Computed values

## MoNbS3Se [Pm]
DFT (PBEsol) results
remark: doubtful: it includes the strain energy of another functional's geometry
energy of formation: -1.00 eV/atom

## HfZr₂O₆ [P3̄m1, No. 164], pressure: 2 GPa
HSE06@PBE results
calculated smallest direct gap: 5.572 eV